Calculated properties

HSE run on tetragonal lead titanium oxide [P4mm], As_{O}, on the 1b site with 1 Ti neighbours at a mean 1.76 Å (remark: the host's gap is unsure; not checked against measurements) finished: transition level above valence band (+3/-1) = 1.59 eV, transition level below conduction band (+3/-1) = 1.56 eV
HSE run on In3AlAs4 [P-43m], interstitial C, an ordered alloy (remark: a lower state may be missing; spin-orbit coupling matters here, and is left out; this method missed its lab check) finished: transition level above valence band (+1/0) = 0.78 eV, transition level below conduction band (+1/0) = 0.26 eV
r2SCAN with HSE06 band edges run on BN [F-43m], interstitial Co (remark: a lower state may be missing; less sure for a partly filled d or f shell; the host's gap may be too narrow) finished: transition level above valence band (+1/0) = 3.64 eV, transition level below conduction band (+1/0) = 2.15 eV, transition level above valence band (0/-1) = 3.90 eV, transition level below conduction band (0/-1) = 1.89 eV
DD-r2SCAN run on wurtzite ZnO [P63mc], N on O's site, in its lowest form at each charge (remark: not checked against measurements) finished: transition level above valence band (0/-1) = 1.95 eV, pressure coefficient of the transition level's height above the valence band (0/-1) = -4 meV/GPa, pressure coefficient of the transition level's depth below the conduction band (0/-1) = 19 meV/GPa [lab value: ZnO (P63mc): defect level above the valence band = 1.6 eV (for N, deep acceptor, (0/-1) transition, N on O site, photo-EPR)]
r²SCAN run on amorphous InGaZnO4 (quenching rate = 270 K/ps) with one O atom replaced by N, at an O site originally bonded to Ga at 1.87 Å, Zn at 2.03 Å, Zn at 2.05 Å, In at 2.26 Å (remark: a learned potential made the glass; not checked against measurements, and a related check on crystals missed; one site in one model) finished: transition level above valence band (+1/-1) = 0.52 eV
r2SCAN with HSE06 band edges run on Dy2O3 [Ia-3], Mo on Dy's site, on the 8a site with 6 O neighbours at a mean 2.28 Å (remark: less sure for a partly filled d or f shell; the host's gap may be too narrow) finished: transition level above valence band (+3/+2) = 2.08 eV, transition level below conduction band (+3/+2) = 3.37 eV, transition level above valence band (+2/+1) = 2.77 eV, transition level below conduction band (+2/+1) = 2.68 eV, transition level above valence band (+1/0) = 3.29 eV, transition level below conduction band (+1/0) = 2.16 eV
HSE run on anosovite-type tantalum(V) nitride, P_{Ta}, on the 8f site with 6 N neighbours at a mean 2.09 Å finished: transition level above valence band (+4/+3) = 1.01 eV, transition level below conduction band (+4/+3) = 1.26 eV
HSE run on Ta_Mo defect in freestanding single-layer 2H-MoS2 at +2% biaxial strain (remark: such values missed their lab check) finished: transition level above valence band (+1/0) = -0.25 eV, transition level below conduction band (+1/0) = 2.00 eV, transition level relative to the vacuum level (+1/0) = -6.52 eV, transition level above valence band (0/-1) = 0.60 eV, transition level below conduction band (0/-1) = 1.15 eV, transition level relative to the vacuum level (0/-1) = -5.67 eV